With rev-vdW-DF2, we obtain for substitutional Pt at the Ti site 0.8 Å below the Si/Ti-terminated TiSi(210) surface (cell axes ordered b < c < a) a height of Pt above the clean surface's top atoms of -0.94 Å, a displacement of Pt from the lattice site of 0.11 Å, a distance from Pt to the nearest Si of 2.43 Å, a Bader charge of Pt of -1.09 e and a largest displacement of a host atom of 0.07 Å.

With rev-vdW-DF2, we obtain for Pt in place of one Ti atom 0.2 Å below the TiN(100) surface a height of Pt above the clean surface's top atoms of 0.29 Å, a displacement of Pt from the lattice site of 0.46 Å, a distance from Pt to the nearest N of 2.17 Å, a Bader charge of Pt of 0.46 e and a largest displacement of a host atom of 0.17 Å.

With rev-vdW-DF2, we obtain for substitutional Pt at the Ti site 4.6 Å below the Si/Ti-terminated C54-TiSi2(131) surface (a < b < c setting) a height of Pt above the clean surface's top atoms of -4.59 Å, a displacement of Pt from the lattice site of 0.03 Å, a distance from Pt to the nearest Si of 2.56 Å, a Bader charge of Pt of -1.14 e and a largest displacement of a host atom of 0.31 Å.

With rev-vdW-DF2, we obtain for a single Pt-for-Zr substitution 4.3 Å under the terminating Si plane of ZrSi2(021) (axes c < a < b) a height of Pt above the clean surface's top atoms of -4.90 Å, a displacement of Pt from the lattice site of 0.79 Å, a distance from Pt to the nearest Si of 2.39 Å, a Bader charge of Pt of -1.28 e and a largest displacement of a host atom of 0.25 Å.